Relaxed structures from a DFT study of cleavage through a sheet of interstitial H in the (110) plane of Fe (Im-3m); 4.55 H per nm² or 1 per 4 primitive cells of the plane, neutral cell, cut between atomic planes 1.97 Å apart

They can include metastable forms, forms that only their symmetry keeps from distorting, and reference structures, such as a clean host or a free molecule. Many lattices were held, and may come from another functional. Learned potentials proposed many of the starting structures, and made any amorphous part.

A slab (28 Fe and 1 H atoms, net moment 62 μB), relaxed in PBEsol with the first 4 atoms held:
29
Lattice="4.829 0 0 -1.6097 4.5528 0 0 0 24.3" pbc="T T F"
Fe 1.609 2.276 12.164
Fe 4.024 2.276 12.164
Fe 0.804 4.552 12.164
Fe 3.219 4.552 12.164
Fe 0.812 1.132 6.276
Fe 3.226 1.133 6.277
Fe 0.006 3.409 6.277
Fe 2.421 3.409 6.275
Fe -0.799 2.272 8.233
Fe 1.615 2.272 8.234
Fe -1.605 4.548 8.234
Fe 0.81 4.548 8.234
Fe 0.808 1.135 10.206
Fe 3.221 1.135 10.205
Fe 0.003 3.412 10.205
Fe 2.417 3.412 10.205
Fe 0.802 1.139 14.129
Fe 3.215 1.14 14.126
Fe -0.004 3.417 14.126
Fe 2.411 3.417 14.127
Fe 2.406 0.005 16.116
Fe 4.822 0.003 16.106
Fe 1.603 2.281 16.106
Fe 4.018 2.28 16.102
Fe 0.805 1.137 18.075
Fe 3.205 1.136 18.075
Fe -0.003 3.428 18.075
Fe 2.402 3.423 18.078
H -0.413 1.999 19.034

A periodic cell of the crystal with a sheet of the guest (28 Fe and 1 H atoms, net moment 59.4 μB), relaxed in PBEsol with its height free:
29
Lattice="4.829 0 0 -1.6097 4.5528 0 -0.8048 -1.1382 13.9072" pbc="T T T"
Fe 0.784 1.141 1.014
Fe 3.2 1.141 1.016
Fe 2.394 3.418 1.014
Fe -0.048 3.436 1.09
Fe -0.025 0.006 3.008
Fe 2.396 0.012 3.015
Fe -0.833 2.275 3.015
Fe 1.586 2.282 3.006
Fe 0.786 1.14 4.982
Fe 3.2 1.139 4.988
Fe -0.019 3.416 4.984
Fe 2.395 3.416 4.982
Fe -0.013 -0.003 6.954
Fe 2.401 -0.003 6.954
Fe -0.818 2.274 6.953
Fe 1.596 2.274 6.954
Fe 0.798 1.13 8.927
Fe 3.212 1.131 8.923
Fe -0.008 3.406 8.923
Fe 2.407 3.407 8.925
Fe -0.005 -0.015 10.901
Fe 2.414 -0.012 10.892
Fe -0.806 2.265 10.9
Fe 1.61 2.269 10.901
Fe 0.85 1.094 12.874
Fe 3.182 1.096 12.885
Fe 0.016 3.448 12.885
Fe 2.411 3.405 12.907
H -0.382 1.966 13.48

A periodic cell of the crystal with a sheet of the guest (28 Fe and 1 H atoms, net moment 59.4 μB), relaxed in PBEsol with its height free:
29
Lattice="4.829 0 0 -1.6097 4.5528 0 -0.8048 -1.1382 13.9091" pbc="T T T"
Fe 0.822 1.121 0.992
Fe 3.239 1.124 0.992
Fe -0.023 3.4 1.036
Fe 2.478 3.396 1.038
Fe 0.023 -0.011 2.998
Fe 2.438 -0.014 2.993
Fe -0.788 2.254 2.998
Fe 1.626 2.256 2.992
Fe 0.824 1.123 4.97
Fe 3.238 1.121 4.97
Fe 0.019 3.399 4.967
Fe 2.434 3.397 4.968
Fe 0.017 -0.015 6.939
Fe 2.432 -0.016 6.94
Fe -0.787 2.261 6.938
Fe 1.627 2.261 6.939
Fe 0.821 1.124 8.91
Fe 3.236 1.125 8.907
Fe 0.015 3.4 8.91
Fe 2.429 3.4 8.908
Fe 0.01 -0.018 10.88
Fe 2.434 -0.008 10.879
Fe -0.792 2.259 10.885
Fe 1.626 2.268 10.885
Fe 0.836 1.086 12.841
Fe -0.003 3.443 12.838
Fe 3.234 1.123 12.885
Fe 2.43 3.403 12.885
H 0.424 2.272 13.89
